Calculations on Hf2LuCo9 [No. 166] with GGA-PBEsol yield a ΔE_f of -0.30 eV/atom. With r²SCAN, we obtain for Ni2AgS4 [No. 10] (at 3 GPa) a unit-cell edge length a of 5.919 angstrom, a b lattice parameter of 6.913 angstrom, a cell parameter along the c axis of 6.311 angstrom, a ρ_calc of 5.080 g/cm3, an average distance from each atom to its closest neighbor of 2.253 angstrom and a smallest first-neighbour distance of sulfur of 2.170 angstrom. With GGA-PBEsol, we obtain for LaErNi4Ga2 [No. 187] a net magnetization of 0.32 Bohr magnetons per atom. Calculations on FeMnCo2Ni8 [No. 162] with r2SCAN+rVV10 yield a mean density of states in a window of roughly ±0.4 eV centred on E_F of 0.888 states/eV per atom, a spin polarization around the Fermi energy of -66.22 % and a maximum spin magnetic moment on a single atom of 3.420 μ_B.